4H-carborundum, Si-site Gd (GdSi), 4H polytype, quasicubic silicon site, -1 charge state, defect density 1 × 10²⁰ cm⁻³, without phonon-electron scattering, orientational average by r2SCAN + T-matrix and Boltzmann transport (remark: this method missed its lab check on dopants that give free carriers; the defect's scattering is probably a little low) -> κL (300 K, defect IFC perturbation only) 193 W/m-K